DFT results

ωB97M-V//ωB97X-D3(BJ) run on polar dissociation of an isolated AgCl(N2) molecule to Ag(N2)⁺ and Cl⁻ by electron impact (remark: not checked against measurements) finished: thermochemical onset at 0 K = 6.89 eV
B2GP-PLYP-D3(BJ)//ωB97X-D3(BJ) run on the gas-phase ion-pair formation e⁻ + tBuNH2 → CH3C(CH2)(CH3)NH2⁺ (rearranged) + H⁻ + e⁻, parent molecule: tert-butylamine (remark: not checked against measurements) finished: thermochemical onset at 0 K = 8.56 eV
PBE0-D3(BJ)//ωB97X-D3(BJ) run on the gas-phase ion-pair formation e⁻ + SiH2ClBr → SiH2Br⁺ + Cl⁻ + e⁻ (remark: not checked against measurements) finished: thermochemical onset at 0 K = 8.92 eV
CCSD(T)//ωB97X-D3(BJ) run on dissociative (e,2e) reaction of gas-phase BF2I leading to neutral BF2 and the I⁺ ion (remark: not checked against measurements) finished: thermochemical onset at 0 K = 13.73 eV
CCSD(T)//ωB97X-D3(BJ) run on gas-phase negative ion formation via e⁻ + NiFCl → NiF + Cl⁻ (remark: not checked against measurements) finished: thermochemical onset at 0 K = 0.67 eV
B2GP-PLYP-D3(BJ)//ωB97X-D3(BJ) run on the gas-phase dissociative electron attachment e⁻ + CoMe → Co + CH3⁻ (remark: not checked against measurements; the double hybrid and the other functionals disagree; spin-contaminated; an electronic state is unsure) finished: thermochemical onset at 0 K = 1.80 eV
CCSD(T)//ωB97X-D3(BJ) run on the gas-phase ion-pair formation e⁻ + C2HF3 → C2F3⁺ + H⁻ + e⁻, parent molecule: trifluoroethylene (remark: not checked against measurements; a ground state's spin is unsure) finished: thermochemical onset at 0 K = 14.41 eV
CCSD(T)//ωB97X-D3(BJ) run on the gas-phase dissociative ionization e⁻ + CF3CH2CHF2 → CHF2CH2⁺ (rearranged) + CF3 + 2 e⁻, parent molecule: 1,1,1,3,3-pentafluoropropane finished: thermochemical onset at 0 K = 11.90 eV